Calculated properties

| Compound | Symmetry | System | Method | Remark | Result | measured |
|---|---|---|---|---|---|---|
| cuprite-type argentous oxide | - | - | DFT (PBEsol) | - | a 4.704 Å; density ρ 7.394 g cm⁻³; nearest-neighbor distance averaged over all atoms 2.037 Å; shortest O–neighbor distance in the first coordination shell 2.037 Å; largest O–ligand distance in the first coordination shell 2.037 Å | a = 4.727 Å (cubic, Cu2O type), density = 7.22 g/cm³ (cubic, 298 K) |
| ReO<sub>3</sub> (rhenium trioxide) | #182 | +3% biaxial strain in the (0001) plane, other dimensions held | DFT (PBE) | - | computed electronic band gap 0.0 eV | unstrained ReO3 (phase not stated): band gap = 0 eV (metallic, no gap) |
| zinc blende indium(III) phosphide | - | +1.5% uniaxial strain along [110], other dimensions held | DFT-LDA | - | electron band mass 0.04 m0 | unstrained InP (F-43m): electron mass = 0.078 m_e (298 K) |
| WS<sub>2</sub> (tungsten disulphide) | - | freestanding sheet, +4.8% biaxial strain in its plane | DFT-LDA | - | IP 5.7 eV | - |
| NaLiFe<sub>2</sub>Sb<sub>2</sub> | #99 | - | MACE-MPA-0 (machine-learned potential) | - | stiffness matrix element C44 8.09 GPa | - |
| Fe<sub>2</sub>MnPtB<sub>4</sub> | #6 | - | MACE-MPA-0 (machine-learned potential) | - | G<sub>Hill</sub> 83.14 GPa; polycrystalline Young's modulus (Hill) 224.7 GPa | - |
| alpha-lead monoxide | - | - | DFT-LDA | - | lowest q = 0 optical phonon frequency ν<sub>opt</sub> (minus sign if imaginary) 86.68 1/cm | - |
| ZrNiSi<sub>2</sub> | #31 | -0.8% biaxial strain in the (001) plane | DFT (PBE) | - | density of electronic states g(E) within roughly 0.2 eV on either side of the Fermi level 0.300 states/eV per atom; strain energy per atom 1.785 meV per atom; direction-averaged in-plane stress σ<sub>ip</sub> (positive for tension) -2.210 GPa | - |
| In<sub>2</sub>O<sub>3</sub> (indium sesquioxide) | #148 | +3.6% shear strain between [0001] and [11-20] | DFT (PBEsol) | - | electron band mass 0.18 m0 | unstrained In2O3 (cubic, Ia-3): electron mass = 0.3 m_e |
| Zn2SSe | Amm2 | - | r2SCAN meta-GGA | doubtful: it includes the strain energy of another functional's geometry | formation enthalpy -0.5 eV/atom | - |
| Pt<sub>3</sub>Pd<sub>5</sub> | #35 | -1% biaxial strain in the (001) plane | DFT (PBEsol) | - | computed electronic band gap 0.0 eV | - |
| HfZr<sub>2</sub>N<sub>3</sub> | #12 | - | DFT (PBE) | - | cell volume per atom 12 Å³/atom | - |